The perfect screw dislocation in germanium (Ge) [Fd-3m] (Burgers vector 1/2⟨110⟩, line along ⟨110⟩, core structure: glide set, reconstructed with a double period, dipole array with cores 20 Å apart) was studied in r2SCAN (remark: this method missed its lab check; the lowest core is split in two, so its energy depends on the cell), where its excess core energy per unit length over the most stable r2SCAN core structure equals 0.057 eV/Å.

Within dielectric-dependent r2SCAN hybrid on r2SCAN geometries, the perfect screw dislocation in boron arsenide (BAs) [F-43m] (Burgers vector 1/2⟨110⟩, line along ⟨110⟩, core structure: shuffle set, in the middle of a six-membered ring, dipole array with cores 17 Å apart) (remark: the same calculation in r2SCAN missed its lab check; the lowest core is split in two, so its energy depends on the cell) is found to have an excess core energy per unit length over the most stable r2SCAN core structure of 0.369 eV/Å.

Within dielectric-dependent r2SCAN hybrid on r2SCAN geometries, the perfect 60° dislocation in AlP [F-43m] (Burgers vector 1/2⟨110⟩, line along ⟨110⟩, glide plane (111), core structure: shuffle set, with a fivefold column, dipole array with cores 18 Å apart) (remark: the same calculation in r2SCAN missed its lab check; depends a little on where the elastic correction puts the line) is found to have a mean dislocation core energy difference from the lowest r2SCAN structure, averaged over Al and P cores of 0.140 eV/Å.

The perfect screw dislocation in GaAs [F-43m] (Burgers vector 1/2⟨110⟩, line along ⟨110⟩, core structure: shuffle set, in the middle of a six-membered ring, dipole array with cores 20 Å apart) was studied in dielectric-dependent r2SCAN hybrid on r2SCAN geometries (remark: the same calculation in r2SCAN missed its lab check), where its excess core energy per unit length over the most stable r2SCAN core structure equals 0.038 eV/Å.

Within dielectric-dependent r2SCAN hybrid on r2SCAN geometries, the 90° Shockley partial in GaP [F-43m] (Burgers vector 1/6⟨112⟩, line along ⟨110⟩, glide plane (111), core structure: glide set, with the single-period reconstruction, dipole array with cores 19 Å apart) (remark: the same calculation in r2SCAN missed its lab check; the cell has little or no gap, so it may not be converged) is found to have a mean dislocation core energy difference from the lowest r2SCAN structure, averaged over Ga and P cores of 0.052 eV/Å.

Within dielectric-dependent r2SCAN hybrid on r2SCAN geometries, the 30° Shockley partial in boron nitride (BN) [F-43m] (Burgers vector 1/6⟨112⟩, line along ⟨110⟩, glide plane (111), core structure: shuffle set, without the glide set's core column, dipole array with cores 12 Å apart) (remark: the same calculation in r2SCAN missed its lab check) is found to have a mean dislocation core energy difference from the lowest r2SCAN structure, averaged over B and N cores of 0.987 eV/Å.